Computed values

RPBE//rev-vdW-DF2 gives the reaction SiI2* → SiI* + I* on Cu(111) (remark: no saddle was found on the path) a ΔE_max of the proposed path vs. adsorbed reactant of 0.00 eV and an Ea,app along the proposed path (gas-phase reactant as reference) of -1.32 eV. RPBE//rev-vdW-DF2 gives the reaction Al(C2H5)(Cp)* → Al(Cp)* + C2H5* on Al-terminated Al3Ta(110) (remark: no saddle was found on the path) a ΔE_max of the proposed path vs. adsorbed reactant of 0.10 eV. optB88-vdW//rev-vdW-DF2 predicts that the loss of one H atom from adsorbed AlH(CH3)F to the Al/Ir-terminated IrAl(110) surface, leaving Al(CH3)F* and H* (remark: the same calculation in rev-vdW-DF2 missed its lab check; a bond is so stretched that an adsorbate may be little more than its pieces; no saddle was found on the path) has a ΔE_max of the proposed path vs. adsorbed reactant of 0.24 eV. rev-vdW-DF2 predicts that the reaction Ti(CH3CH(CH3)O)3* → Ti(CH3CH(CH3)O)2* + CH3CH(CH3)O* on Si-terminated C54-TiSi2(111) (remark: this method missed its lab check; no saddle was found on the path) has a ΔE_max of the proposed path vs. adsorbed reactant of 0.89 eV. r²SCAN+rVV10//rev-vdW-DF2 predicts that the elementary step SiI3* + * → SiI2* + I* on NiSi2(111) with Si termination (remark: the same calculation in rev-vdW-DF2 missed its lab check; an earlier saddle may be higher; no saddle was found on the path; a reactant or product has no intact minimum) has a ΔE_max of the proposed path vs. adsorbed reactant of 0.29 eV. optB88-vdW//rev-vdW-DF2 predicts that the reaction Mo(PF3)* → Mo* + PF3* on Si-terminated Mo3Si(110) (remark: the same calculation in rev-vdW-DF2 missed its lab check; no saddle was found on the path) has a ΔE_max of the proposed path vs. adsorbed reactant of 1.11 eV. RPBE//rev-vdW-DF2 predicts that the reaction SiF2CH3* → SiFCH3* + F* on Si-terminated hexagonal MoSi2(10-11) (remark: no saddle was found on the path) has a ΔE_max of the proposed path vs. adsorbed reactant of 0.20 eV. rev-vdW-DF2 predicts that the reaction Mo(PhEt)* → Mo* + PhEt* on Mo(111) (PhEt: ethylbenzene) (remark: this method missed its lab check; no saddle, as the path falls straight to the products) has a ΔE_max of the proposed path vs. adsorbed reactant of 0.66 eV.